## wurtzite AlN (space group P63mc), Si_N
r²SCAN, against HSE06's band edges results
donor CTL below the CB minimum: 3.25 eV
acceptor level above the VBM: 3.05 eV
ionization energy of the deepest defect level, measured from the nearer band edge: 2.55 eV